| formula | case | functional | remark | result |
|---|---|---|---|---|
| the reaction AlH3(N(CH3)3)* → AlH2(N(CH3)3)* + H* on Al-terminated Al3Ta(110) precovered with 17.2 Al per nm² | 1.4 nm² cell | rev-vdW-DF2 | this method missed its lab check on clean surfaces' barriers | activation barrier from the adsorbed reactant 0.31 eV; energy of the transition state relative to the gas-phase reactant -0.48 eV |
| reaction Ir(C2H4)2(Cp)* → Ir(cyclo[CCHCHCHCH])(C2H4)2* + H* on Ir(111) precovered with 1.2 (Cp) per nm² | simulation cell of 1.61 nm² in the surface plane | optB88-vdW//rev-vdW-DF2 | the same calculation in rev-vdW-DF2 missed its lab check on clean surfaces' barriers | activation barrier from the adsorbed reactant 0.40 eV |
| reaction (CH3)2NNH2* → N(CH3)2* + NH2* on Ru(0001) precovered with 1.3 dmpd per nm² | 1.59 nm² cell, dmpd: 2,4-dimethylpentadienyl | r²SCAN+rVV10//rev-vdW-DF2 | the same calculation in rev-vdW-DF2 missed its lab check on clean surfaces' barriers | activation barrier from the adsorbed reactant 0.46 eV |
| reaction Rh(MeCp)(chd)* → Rh(cyclo[C(CH2)CHCHCHCH])(chd)* + H* on Rh(211) precovered with 11.2 H per nm² | 1.78 nm² cell, chd: 1,3-cyclohexadiene | r²SCAN+rVV10//rev-vdW-DF2 | the same calculation in rev-vdW-DF2 missed its lab check on clean surfaces' barriers; an adsorbate's ring lies on the surface, and has nearly left its metal; the saddle has no imaginary mode on a rigid slab; the slab's lower magnetic state isn't used | activation barrier from the adsorbed reactant 0.71 eV |